DFT results

At the HSE06 level, SrNi$_{2}$In$_{2}$ (I4/mmm) shows a volume of 21.0 Å^3/atom.
According to mBEEF, La$_{2}$RuPd (P4/mmm) has a formation energy of -0.53 eV/atom.
According to HSE06, ZnMnSn (P4/nmm) (remark: not the ground state) has a transverse sound velocity v$_{t}$ of the polycrystalline aggregate of 2.200 km s⁻¹ and a θ$_{D}$^el of 270.2 K.
According to PBEsol, ordered Sc$_{0.5}$In$_{0.5}$N (Pmn2$_{1}$) has an electron band mass of 0.34 m_e.
At the PBEsol level, ordered YSc$_{0.5}$In$_{0.5}$N$_{2}$ (Cmmm) (-2.4% biaxial strain in the (001) plane) (remark: doubtful) shows an average ε$_{∞}$ of 10.11 and a polarization-averaged long-wavelength refractive index of 3.179.
According to PBEsol on HSE06 bands with spin–orbit coupling, ordered Mg$_{0.5}$Zn$_{0.5}$Se (P$\bar{4}$m2) has an in-plane (ab) hole mobility at 300 K of 30.85 cm² V⁻¹ s⁻¹, an out-of-plane (c-axis) hole mobility at 300 K of 29.02 cm² V⁻¹ s⁻¹, an average hole drift mobility in the plane of strain at 300 K of 30.85 cm² V⁻¹ s⁻¹ and a hole mobility perpendicular to the strained plane at 300 K of 29.02 cm² V⁻¹ s⁻¹.
According to r2SCAN, CsI$_{2}$Cl (R$\bar{3}$m) has a calculated band-gap energy of 1.62 eV.
According to PBEsol, B$_{2}$NP (Pmn2$_{1}$) (+5.4% shear strain between [100] and [010]) has an E$_{strain}$ of 16.09 meV per atom and a σ$_{shear}$ of 10.98 GPa.
At the PBEsol level, Cs$_{2}$ZnO$_{2}$ (Ibam) shows a formation energy of -1.30 eV/atom.
According to PBEsol, Heusler TiRu$_{2}$Al has a lowest ω$_{opt}$(Γ) (< 0 if imaginary) of 190.8 cm⁻¹.
According to LDA, TiNH (F$\bar{4}$3m) (remark: doubtful: the cell's symmetry or starting geometry may have kept it from a lower structure; without LO-TO splitting) has a top zone-centre optical mode of 1111 cm⁻¹.
At the PBEsol level, ZrVNi2Ge4 (P4mm) shows a formation energy of -0.46 eV/atom.